crystal  symmetry  case  functional  result
Sn4Ge3(001) slab  C2/m, monoclinic  12.3 Å film  r2SCAN  DOS near EF (about ±0.2 eV) 0.402 states/eV per atom
Pd3Ni  C2/c  (001) surface, 6.6 Å film  r2SCAN  DOS near EF (about ±0.2 eV) 0.983 states/eV per atom; spin polarization near the Fermi level -65.39 %; highest spin magnetic moment among all atomic sites 1.234 μB
Sn3Si2CGe4(100) slab  Imm2, orthorhombic  6.0 Å film  PBEsol  DOS near EF (about ±0.2 eV) 0.245 states/eV per atom
Ni2GeSi  Pmc2_1, orthorhombic  -  optB86b-vdW  DOS near EF (about ±0.2 eV) 0.276 states/eV per atom
Pt2Ni  -  (0001)-oriented slab, about 13 Å thick ({111} on the underlying cubic axes), with Pd for the outermost Pt  PBEsol  DOS near EF (about ±0.2 eV) 1.603 states/eV per atom; spin polarization near the Fermi level -60.95 %; highest spin magnetic moment among all atomic sites 0.916 μB
HfZr2N3(10-10) slab  P-3m1, trigonal  11.1 Å film  PBEsol  DOS near EF (about ±0.2 eV) 0.371 states/eV per atom
Fe2Co5  -  (100)-oriented slab, about 8 Å thick ({310} on the underlying cubic axes), with Ru for the outermost Fe  r2SCAN  DOS near EF (about ±0.2 eV) 0.785 states/eV per atom; spin polarization near the Fermi level -66.67 %; highest spin magnetic moment among all atomic sites 2.960 μB
PdNiSi2(010) slab  Pmn2_1, orthorhombic  10.7 Å film  r2SCAN  DOS near EF (about ±0.2 eV) 0.301 states/eV per atom